Computed values

Compound & Symmetry & Functional & Remark & Energy of formation [eV per atom] \\
\hline
Cd3ZnSe4 & #121 & PBEsol & - & -0.59 \\
Hf2FeCu & #225 & r²SCAN+rVV10 & doubtful: it includes the strain energy of another functional's geometry & -0.12 \\
Nb2CSe2 & #164 & LDA & doubtful: it includes the strain energy of another functional's geometry & -0.86 \\
U2Ir2Sn & #127 & MACE-MPA-0 (machine-learned potential) & - & -0.50 \\